Computed values

Within PBE, Li4AgAuF10 (Amm2) is found to have an avg. distance from Au to its 4 NNs of 1.971 Å.